{"formula": "reaction Mo(CH3C(O)CC(CH3)O)(acac)2* → Mo(acac)2* + CH3C(O)CC(CH3)O* on Mo(110)", "case": "acac: acetylacetonate", "xc": "harmonic transition-state theory on RPBE//rev-vdW-DF2", "200 °C forward rate constant, log10(k/s⁻¹)": 4.7, "300 °C forward rate constant, log10(k/s⁻¹)": 6.2, "400 °C forward rate constant, log10(k/s⁻¹)": 7.3, "base-10 logarithm of the per-site reverse rate constant in s⁻¹ at 300 °C and unit coverages": -4.4}
{"formula": "the reaction cyclo[CH2CH2CH2CH2CH]* → cyclo[CH2CH2CH2CHCH]* + H* on Si-terminated C54-TiSi2(111)", "xc": "harmonic transition-state theory on rev-vdW-DF2", "remark": "this method missed its lab check on barriers", "200 °C forward rate constant, log10(k/s⁻¹)": 1.7, "300 °C forward rate constant, log10(k/s⁻¹)": 3.7, "400 °C forward rate constant, log10(k/s⁻¹)": 5.1, "base-10 logarithm of the per-site reverse rate constant in s⁻¹ at 300 °C and unit coverages": 6.7}
{"formula": "the reaction CN* → C* + N* on Si-terminated TiSi(210) (axes b < c < a)", "xc": "harmonic transition-state theory on rev-vdW-DF2", "remark": "this method missed its lab check on barriers", "200 °C forward rate constant, log10(k/s⁻¹)": -3.3, "300 °C forward rate constant, log10(k/s⁻¹)": -0.5, "400 °C forward rate constant, log10(k/s⁻¹)": 1.5}
{"formula": "reaction of adsorbed TiCl₄ with adsorbed AlI₂ to give adsorbed AlClI₂ and adsorbed TiCl₃ on Al-terminated γ-TiAl(110)", "xc": "harmonic transition-state theory on optB88-vdW//rev-vdW-DF2", "remark": "the same calculation in rev-vdW-DF2 missed its lab check on barriers; further bonds break past the saddle", "log10(kf/s⁻¹) at 200 °C, per site at unit coverages": 8.4, "log10(kf/s⁻¹) at 300 °C, per site at unit coverages": 9.2, "log10(kf/s⁻¹) at 400 °C, per site at unit coverages": 9.8, "base-10 logarithm of the per-site reverse rate constant in s⁻¹ at 300 °C and unit coverages": 11.8}
{"formula": "surface decomposition of RuCl(CO)₂* to Ru(CO)₂* + Cl* on the Al termination of RuAl(100)", "xc": "harmonic transition-state theory on RPBE//rev-vdW-DF2", "200 °C forward rate constant, log10(k/s⁻¹)": 11.1, "300 °C forward rate constant, log10(k/s⁻¹)": 11.4, "400 °C forward rate constant, log10(k/s⁻¹)": 11.6, "base-10 logarithm of the per-site reverse rate constant in s⁻¹ at 300 °C and unit coverages": 6.3}
{"formula": "the reaction Ta(NH2)I3* → Ta(HI)(NH)I2* on N-terminated ε-TaN(10-11)", "xc": "harmonic transition-state theory on rev-vdW-DF2", "remark": "this method missed its lab check on barriers; the barrier may be far too high, as the path may not begin at the reactant's lowest pose; only an estimate, as no saddle converged", "200 °C forward rate constant, log10(k/s⁻¹)": -2.9, "300 °C forward rate constant, log10(k/s⁻¹)": 0.0, "400 °C forward rate constant, log10(k/s⁻¹)": 2.1, "log₁₀ of the backward rate constant kb (s⁻¹) at 300 °C": 10.8}
{"formula": "reaction Al(CH3CH(CH2)CH3)(EtCp)* → Al(CH3CH(CH2)CH3)* + (EtCp)* on Al/Co-terminated CoAl(110)", "xc": "harmonic transition-state theory on r2SCAN+rVV10//rev-vdW-DF2", "remark": "the same calculation in rev-vdW-DF2 missed its lab check on barriers; the program warned about an electronic state; the energy of spin polarization is rev-vdW-DF2's; the slab's lower magnetic state isn't used", "200 °C forward rate constant, log10(k/s⁻¹)": 7.7, "300 °C forward rate constant, log10(k/s⁻¹)": 8.7, "400 °C forward rate constant, log10(k/s⁻¹)": 9.4}
{"formula": "the reaction MoF5* + H* → MoF4* + HF* on Si-terminated Mo3Si(110)", "xc": "harmonic transition-state theory on r2SCAN+rVV10//rev-vdW-DF2", "remark": "the same calculation in rev-vdW-DF2 missed its lab check on barriers; a lower path, on which other bonds change too, may exist", "log10(kf/s⁻¹) at 200 °C, per site at unit coverages": 1.2, "log10(kf/s⁻¹) at 300 °C, per site at unit coverages": 3.4, "log10(kf/s⁻¹) at 400 °C, per site at unit coverages": 5.0}
{"formula": "the reaction acac* + HCOOH* → Hacac* + HCOO* on Co(0001)", "case": "Hacac: acetylacetone (enol), acac: acetylacetonate", "xc": "harmonic transition-state theory on rev-vdW-DF2", "remark": "this method missed its lab check on barriers", "log10(kf/s⁻¹) at 200 °C, per site at unit coverages": 8.1, "log10(kf/s⁻¹) at 300 °C, per site at unit coverages": 8.9, "log10(kf/s⁻¹) at 400 °C, per site at unit coverages": 9.4, "base-10 logarithm of the per-site reverse rate constant in s⁻¹ at 300 °C and unit coverages": 8.0}
{"formula": "surface reaction Si₂H₆(ads) + Cl(ads) → SiH₃SiH₂(ads) + HCl(ads) on Si-terminated hexagonal MoSi₂(101̄1)", "xc": "harmonic transition-state theory on RPBE//rev-vdW-DF2", "log10(kf/s⁻¹) at 200 °C, per site at unit coverages": -4.6, "log10(kf/s⁻¹) at 300 °C, per site at unit coverages": -1.7, "log10(kf/s⁻¹) at 400 °C, per site at unit coverages": 0.4}
{"formula": "bond scission of adsorbed Ta(C₂H₄)Br₄ that gives TaBr₄* and C₂H₄* on the Al-terminated (110) surface of Al₃Ta", "xc": "harmonic transition-state theory on rev-vdW-DF2", "remark": "this method missed its lab check on barriers", "200 °C forward rate constant, log10(k/s⁻¹)": 6.0, "300 °C forward rate constant, log10(k/s⁻¹)": 7.3, "400 °C forward rate constant, log10(k/s⁻¹)": 8.3, "base-10 logarithm of the per-site reverse rate constant in s⁻¹ at 300 °C and unit coverages": 1.4}
{"formula": "reaction IrF* + H* → Ir* + HF* on Ir(211)", "xc": "harmonic transition-state theory on RPBE//rev-vdW-DF2", "remark": "the saddle is only one stage's, and another may be higher; DFT didn't follow the whole path", "log10(kf/s⁻¹) at 200 °C, per site at unit coverages": -2.2, "log10(kf/s⁻¹) at 300 °C, per site at unit coverages": 0.4, "log10(kf/s⁻¹) at 400 °C, per site at unit coverages": 2.2, "base-10 logarithm of the per-site reverse rate constant in s⁻¹ at 300 °C and unit coverages": 10.8}
{"formula": "Rh(CH₂CHCH₂) + O → Rh(CH₂CHCH) + OH reaction with all species adsorbed on Rh(211)", "xc": "harmonic transition-state theory on RPBE//rev-vdW-DF2", "log10(kf/s⁻¹) at 200 °C, per site at unit coverages": -0.7, "log10(kf/s⁻¹) at 300 °C, per site at unit coverages": 1.6, "log10(kf/s⁻¹) at 400 °C, per site at unit coverages": 3.3, "base-10 logarithm of the per-site reverse rate constant in s⁻¹ at 300 °C and unit coverages": 0.9}
{"formula": "cyclo[CH(SiCl₃)CHCHCHCH]* -> cyclo[CH(SiCl₂)CHCHCHCH]* + Cl* on Si-terminated NiSi₂(111)", "xc": "harmonic transition-state theory on optB88-vdW//rev-vdW-DF2", "remark": "the same calculation in rev-vdW-DF2 missed its lab check on barriers", "200 °C forward rate constant, log10(k/s⁻¹)": -1.7, "300 °C forward rate constant, log10(k/s⁻¹)": 0.8, "400 °C forward rate constant, log10(k/s⁻¹)": 2.6, "base-10 logarithm of the per-site reverse rate constant in s⁻¹ at 300 °C and unit coverages": -5.5, "log10 of the reactive sticking coefficient at 300 °C": -5.0}
{"formula": "dissociation of adsorbed C₂H₄ into adsorbed CH₂CH and H on Ni(111)", "xc": "harmonic transition-state theory on r2SCAN+rVV10//rev-vdW-DF2", "remark": "the same calculation in rev-vdW-DF2 missed its lab check on barriers", "200 °C forward rate constant, log10(k/s⁻¹)": 7.7, "300 °C forward rate constant, log10(k/s⁻¹)": 8.7, "400 °C forward rate constant, log10(k/s⁻¹)": 9.3, "base-10 logarithm of the per-site reverse rate constant in s⁻¹ at 300 °C and unit coverages": 8.4, "log10 of the reactive sticking coefficient at 300 °C": 0.0}
{"formula": "dissociation of adsorbed CH₃C(C)CCH₂ into adsorbed CH₃C(C)CCH and H on Ru(0001)", "xc": "harmonic transition-state theory on RPBE//rev-vdW-DF2", "200 °C forward rate constant, log10(k/s⁻¹)": 9.9, "300 °C forward rate constant, log10(k/s⁻¹)": 10.5, "400 °C forward rate constant, log10(k/s⁻¹)": 10.9, "base-10 logarithm of the per-site reverse rate constant in s⁻¹ at 300 °C and unit coverages": 7.0}
{"formula": "the reaction SiFN(CH3)2* → SiN(CH3)2* + F* on Si-terminated PtSi(011) (axes b < a < c)", "xc": "harmonic transition-state theory on r2SCAN+rVV10//rev-vdW-DF2", "remark": "the same calculation in rev-vdW-DF2 missed its lab check on barriers", "200 °C forward rate constant, log10(k/s⁻¹)": 2.6, "300 °C forward rate constant, log10(k/s⁻¹)": 4.5, "400 °C forward rate constant, log10(k/s⁻¹)": 5.8, "base-10 logarithm of the per-site reverse rate constant in s⁻¹ at 300 °C and unit coverages": 1.8}
{"formula": "Mo(NH₂)I₂* rearrangement to Mo(HI)(NH)I* over Mo/N-terminated β-Mo₂N(001)", "xc": "harmonic transition-state theory on RPBE//rev-vdW-DF2", "remark": "the program warned about an electronic state; the barrier may be far too high, as the path may not begin at the reactant's lowest pose; only an estimate, as no saddle converged", "200 °C forward rate constant, log10(k/s⁻¹)": -12.1, "300 °C forward rate constant, log10(k/s⁻¹)": -7.5, "400 °C forward rate constant, log10(k/s⁻¹)": -4.2, "log₁₀ of the backward rate constant kb (s⁻¹) at 300 °C": 5.6}
{"formula": "surface reaction SiHN(C(CH₃)(NCH(CH₃)₂))(CH(CH₃)₂)(ads) → SiN(C(CH₃)(NCH(CH₃)₂))(CH(CH₃)₂)(ads) + H(ads) on NiSi(111) with Ni/Si termination", "xc": "harmonic transition-state theory on rev-vdW-DF2", "remark": "this method missed its lab check on barriers; the surface itself rearranges", "200 °C forward rate constant, log10(k/s⁻¹)": 12.9, "300 °C forward rate constant, log10(k/s⁻¹)": 12.9, "400 °C forward rate constant, log10(k/s⁻¹)": 12.9, "base-10 logarithm of the per-site reverse rate constant in s⁻¹ at 300 °C and unit coverages": 5.9}
{"formula": "TiBr₄* + AlI₂* -> AlBrI₂* + TiBr₃* on Al-terminated Al₃Ti (110)", "xc": "harmonic transition-state theory on RPBE//rev-vdW-DF2", "remark": "the program warned about an electronic state; further bonds break past the saddle", "log10(kf/s⁻¹) at 200 °C, per site at unit coverages": 8.4, "log10(kf/s⁻¹) at 300 °C, per site at unit coverages": 9.2, "log10(kf/s⁻¹) at 400 °C, per site at unit coverages": 9.7, "base-10 logarithm of the per-site reverse rate constant in s⁻¹ at 300 °C and unit coverages": 9.2}
{"formula": "CH₃NC(CH₂)NCH₃* → CH₃NCNCH₃* + CH₂* on Si-terminated CoSi₂(111) with 16.1 preadsorbed Si atoms/nm²", "case": "periodic surface cell of 1.12 square nanometres", "xc": "harmonic transition-state theory on r2SCAN+rVV10//rev-vdW-DF2", "remark": "the same calculation in rev-vdW-DF2 missed its lab check on clean surfaces' barriers; the barrier may be too high, as the path starts above the reactants' lowest state; the surface itself rearranges", "200 °C forward rate constant, log10(k/s⁻¹)": -8.2, "300 °C forward rate constant, log10(k/s⁻¹)": -4.3, "400 °C forward rate constant, log10(k/s⁻¹)": -1.6, "base-10 logarithm of the per-site reverse rate constant in s⁻¹ at 300 °C and unit coverages": 4.6}
{"formula": "surface decomposition of SiClI₂* to SiI₂* + Cl* on the Si termination of tetragonal-phase WSi₂(112)", "xc": "harmonic transition-state theory on RPBE//rev-vdW-DF2", "remark": "no saddle was found on the path", "200 °C forward rate constant, log10(k/s⁻¹)": 7.9, "300 °C forward rate constant, log10(k/s⁻¹)": 8.9, "400 °C forward rate constant, log10(k/s⁻¹)": 9.6}
{"formula": "bond-breaking step that turns adsorbed CH₃C(CH₂)O into adsorbed CH₃C(CH)O plus hydrogen adatom on N/Ti-terminated TiN(100)", "xc": "harmonic transition-state theory on r2SCAN+rVV10//rev-vdW-DF2", "remark": "the same calculation in rev-vdW-DF2 missed its lab check on barriers", "200 °C forward rate constant, log10(k/s⁻¹)": -0.6, "300 °C forward rate constant, log10(k/s⁻¹)": 1.7, "400 °C forward rate constant, log10(k/s⁻¹)": 3.3, "base-10 logarithm of the per-site reverse rate constant in s⁻¹ at 300 °C and unit coverages": 8.5}
{"formula": "surface decomposition of SiHCl₂* to SiHCl* + Cl* on the Si termination of NbSi₂(101̄2)", "xc": "harmonic transition-state theory on rev-vdW-DF2", "remark": "this method missed its lab check on barriers", "200 °C forward rate constant, log10(k/s⁻¹)": 11.5, "300 °C forward rate constant, log10(k/s⁻¹)": 11.6, "400 °C forward rate constant, log10(k/s⁻¹)": 11.7, "base-10 logarithm of the per-site reverse rate constant in s⁻¹ at 300 °C and unit coverages": 5.6}